Crystal  Space group  Method  Result
Ti4Ni2C  Fd-3m  r2SCAN meta-GGA  plasma frequency 1.64 eV; Fermi-surface rms average of v_F 1.18 ×10⁵ m/s; bulk resistivity × electron mean free path 24.9 ×10⁻¹⁶ Ω m²
orthorhombic AgSb2Te3  Immm  r²SCAN+rVV10  plasma frequency 5.94 eV; Fermi-surface rms average of v_F 10.3 ×10⁵ m/s; bulk resistivity × electron mean free path 16.1 ×10⁻¹⁶ Ω m²; lowest plasma frequency ω_p 3.86 eV; ħω_p (max) 8.55 eV; ρ × λ (best axis) 9.31 ×10⁻¹⁶ Ω m²
monoclinic Ga8MgZn2  C2/m  r2SCAN meta-GGA  plasma frequency 8.53 eV; Fermi-surface rms average of v_F 11.9 ×10⁵ m/s; bulk resistivity × electron mean free path 8.44 ×10⁻¹⁶ Ω m²; lowest plasma frequency ω_p 7.99 eV; ħω_p (max) 9.03 eV; ρ × λ (best axis) 7.81 ×10⁻¹⁶ Ω m²
orthorhombic Ca3Pd2Si2  Pbcm  r2SCAN meta-GGA  plasma frequency 2.44 eV; Fermi-surface rms average of v_F 3.90 ×10⁵ m/s; bulk resistivity × electron mean free path 34.8 ×10⁻¹⁶ Ω m²; lowest plasma frequency ω_p 1.03 eV; ħω_p (max) 3.51 eV; ρ × λ (best axis) 18.2 ×10⁻¹⁶ Ω m²